reaction ZrCpCl3(g) + 7 SiH3Cl(g) → ZrSi2(s) + CpH(g) + 5 SiCl2(g) + 10 H2(g); rev-vdW-DF2 (remark: this method missed its lab check, putting depositions too far uphill); reaction energy without zero-point or thermal corrections: 7.46 eV; Gibbs free energy of reaction at 200 °C and 1 bar partial pressure of each gas: 2.27 eV; Gibbs free energy of reaction at 300 °C and 1 bar partial pressure of each gas: 1.31 eV; Gibbs free energy of reaction at 400 °C and 1 bar partial pressure of each gas: 0.33 eV
the reaction Pt(acac)2(g) → Pt(s) + 3 C2H2(g) + 4 CO(g) + 4 H2(g), acac: acetylacetonate; r2SCAN+rVV10//rev-vdW-DF2 (remark: this method missed its lab check, putting depositions too far uphill); reaction energy without zero-point or thermal corrections: 13.27 eV; Gibbs free energy of reaction at 200 °C and 1 bar partial pressure of each gas: 4.79 eV; Gibbs free energy of reaction at 300 °C and 1 bar partial pressure of each gas: 3.31 eV; Gibbs free energy of reaction at 400 °C and 1 bar partial pressure of each gas: 1.84 eV
reaction Ni(tmeda)Cl2(g) → Ni(s) + tmeda(g) + Cl2(g), tmeda: tetramethylethylenediamine; r2SCAN+rVV10//rev-vdW-DF2 (remark: this method missed its lab check, putting depositions too far uphill); reaction energy without zero-point or thermal corrections: 3.33 eV; Gibbs free energy of reaction at 200 °C and 1 bar partial pressure of each gas: 2.39 eV; Gibbs free energy of reaction at 300 °C and 1 bar partial pressure of each gas: 2.22 eV; Gibbs free energy of reaction at 400 °C and 1 bar partial pressure of each gas: 2.05 eV
overall deposition reaction Rh(CH2CHCH2)3(g) + 17/2 O3(g) → Rh(s) + 9 CO2(g) + 15/2 H2O(g); RPBE//rev-vdW-DF2 (remark: this method missed its lab check, putting depositions too far uphill); reaction energy without zero-point or thermal corrections: -66.11 eV; Gibbs free energy of reaction at 200 °C and 1 bar partial pressure of each gas: -70.31 eV; Gibbs free energy of reaction at 300 °C and 1 bar partial pressure of each gas: -71.27 eV; Gibbs free energy of reaction at 400 °C and 1 bar partial pressure of each gas: -72.21 eV
reaction ZrCpCl3(g) + 99/16 [Al(CH3)2Cl]2(g) → ZrAl3(s) + 17/4 Al(CH3)2Cp(g) + 41/8 AlCl3(g) + 65/4 H2(g); r2SCAN+rVV10//rev-vdW-DF2 (remark: this method missed its lab check, putting depositions too far uphill); reaction energy without zero-point or thermal corrections: 20.72 eV; Gibbs free energy of reaction at 200 °C and 1 bar partial pressure of each gas: 7.88 eV; Gibbs free energy of reaction at 300 °C and 1 bar partial pressure of each gas: 5.82 eV; Gibbs free energy of reaction at 400 °C and 1 bar partial pressure of each gas: 3.75 eV
reaction Ti(C6H6)2(g) + 14 H2(g) + 2 SiH4(g) → TiSi2(s) + 12 CH4(g); rev-vdW-DF2 (remark: this method missed its lab check, putting depositions too far uphill); reaction energy without zero-point or thermal corrections: -14.69 eV; Gibbs free energy of reaction at 200 °C and 1 bar partial pressure of each gas: -9.66 eV; Gibbs free energy of reaction at 300 °C and 1 bar partial pressure of each gas: -9.17 eV; Gibbs free energy of reaction at 400 °C and 1 bar partial pressure of each gas: -8.62 eV
reaction Co(Me-amd)2(g) + 5/7 Si2H6(g) → Co(s) + 10/7 [CH3][N]1[SiH]2[N]([CH3])[C]12[CH3](g) + 8/7 CH2NH(g) + 8/7 CH4(g), Me-amd: N,N'-dimethylacetamidinate; optB88-vdW//rev-vdW-DF2 (remark: this method missed its lab check, putting depositions too far uphill); reaction energy without zero-point or thermal corrections: -0.19 eV; Gibbs free energy of reaction at 200 °C and 1 bar partial pressure of each gas: -1.51 eV; Gibbs free energy of reaction at 300 °C and 1 bar partial pressure of each gas: -1.79 eV; Gibbs free energy of reaction at 400 °C and 1 bar partial pressure of each gas: -2.06 eV
reaction Ru(chd)(CO)3(g) + 3 H2O(g) → Ru(s) + C6H6(g) + 3 CO2(g) + 4 H2(g), chd: 1,3-cyclohexadiene; r2SCAN+rVV10//rev-vdW-DF2 (remark: this method missed its lab check, putting depositions too far uphill); reaction energy without zero-point or thermal corrections: 0.66 eV; Gibbs free energy of reaction at 200 °C and 1 bar partial pressure of each gas: -2.15 eV; Gibbs free energy of reaction at 300 °C and 1 bar partial pressure of each gas: -2.59 eV; Gibbs free energy of reaction at 400 °C and 1 bar partial pressure of each gas: -3.03 eV
Ti5Si3 deposition via 5 Ti(CH3)Cl3(g) + 18 SiH4(g) → Ti5Si3(s) + 15 SiH3Cl(g) + 11 H2(g) + 5 CH4(g); rev-vdW-DF2 (remark: this method missed its lab check, putting depositions too far uphill); reaction energy without zero-point or thermal corrections: -3.50 eV; Gibbs free energy of reaction at 200 °C and 1 bar partial pressure of each gas: -7.11 eV; Gibbs free energy of reaction at 300 °C and 1 bar partial pressure of each gas: -7.89 eV; Gibbs free energy of reaction at 400 °C and 1 bar partial pressure of each gas: -8.71 eV
reaction Ni(iPr-amd)2(g) + 2 SiH4(g) → NiSi2(s) + 2 CH3CH(CH3)NCHCH3(g) + 2 CH3CN(g) + C2H2(g) + 6 H2(g), iPr-amd: N,N'-diisopropylacetamidinate; rev-vdW-DF2 (remark: this method missed its lab check, putting depositions too far uphill); reaction energy without zero-point or thermal corrections: 3.93 eV; Gibbs free energy of reaction at 200 °C and 1 bar partial pressure of each gas: -2.57 eV; Gibbs free energy of reaction at 300 °C and 1 bar partial pressure of each gas: -3.73 eV; Gibbs free energy of reaction at 400 °C and 1 bar partial pressure of each gas: -4.89 eV
the reaction 2 Mo(CO)6(g) + 3/2 (CH3)2NNH2(g) → Mo2N(s) + 3/2 HN(CH3)2(g) + 12 CO(g) + 1/2 NH3(g); RPBE//rev-vdW-DF2 (remark: this method missed its lab check, putting depositions too far uphill); reaction energy without zero-point or thermal corrections: 6.88 eV; Gibbs free energy of reaction at 200 °C and 1 bar partial pressure of each gas: -1.11 eV; Gibbs free energy of reaction at 300 °C and 1 bar partial pressure of each gas: -2.63 eV; Gibbs free energy of reaction at 400 °C and 1 bar partial pressure of each gas: -4.12 eV
the reaction 2 Ni(acac)2(g) + 14 Al(CH3)2Cl(g) + 13/2 H2(g) → Ni2Al3(s) + 4 Al(acac)(CH3)2(g) + 7 Al(CH3)Cl2(g) + 13 CH4(g), acac: acetylacetonate; RPBE//rev-vdW-DF2 (remark: this method missed its lab check, putting depositions too far uphill); reaction energy without zero-point or thermal corrections: -18.98 eV; Gibbs free energy of reaction at 200 °C and 1 bar partial pressure of each gas: -16.99 eV; Gibbs free energy of reaction at 300 °C and 1 bar partial pressure of each gas: -16.79 eV; Gibbs free energy of reaction at 400 °C and 1 bar partial pressure of each gas: -16.58 eV
reaction WBr5(g) + 5/2 chd(g) → W(s) + 5/2 C6H6(g) + 5 HBr(g), chd: 1,3-cyclohexadiene; rev-vdW-DF2 (remark: this method missed its lab check, putting depositions too far uphill); reaction energy without zero-point or thermal corrections: 0.44 eV; Gibbs free energy of reaction at 200 °C and 1 bar partial pressure of each gas: -2.51 eV; Gibbs free energy of reaction at 300 °C and 1 bar partial pressure of each gas: -3.01 eV; Gibbs free energy of reaction at 400 °C and 1 bar partial pressure of each gas: -3.51 eV
reaction MoOCl4(g) + Si3H8(g) → MoSi2(s) + SiCl4(g) + 3 H2(g) + H2O(g); r2SCAN+rVV10//rev-vdW-DF2 (remark: this method missed its lab check, putting depositions too far uphill); reaction energy without zero-point or thermal corrections: -4.66 eV; Gibbs free energy of reaction at 200 °C and 1 bar partial pressure of each gas: -5.92 eV; Gibbs free energy of reaction at 300 °C and 1 bar partial pressure of each gas: -6.19 eV; Gibbs free energy of reaction at 400 °C and 1 bar partial pressure of each gas: -6.45 eV
the reaction MoCl5(g) + 5/4 SiH4(g) → Mo(s) + 5/4 SiCl4(g) + 5/2 H2(g); RPBE//rev-vdW-DF2 (remark: this method missed its lab check, putting depositions too far uphill); reaction energy without zero-point or thermal corrections: -2.95 eV; Gibbs free energy of reaction at 200 °C and 1 bar partial pressure of each gas: -3.61 eV; Gibbs free energy of reaction at 300 °C and 1 bar partial pressure of each gas: -3.74 eV; Gibbs free energy of reaction at 400 °C and 1 bar partial pressure of each gas: -3.86 eV
the reaction Sc(Me-amd)3(g) + SiH4(g) → ScSi(s) + 3 C2H2(g) + 6 HCN(g) + 19/2 H2(g), Me-amd: N,N'-dimethylacetamidinate; r2SCAN+rVV10//rev-vdW-DF2 (remark: this method missed its lab check, putting depositions too far uphill); reaction energy without zero-point or thermal corrections: 22.70 eV; Gibbs free energy of reaction at 200 °C and 1 bar partial pressure of each gas: 9.36 eV; Gibbs free energy of reaction at 300 °C and 1 bar partial pressure of each gas: 7.08 eV; Gibbs free energy of reaction at 400 °C and 1 bar partial pressure of each gas: 4.78 eV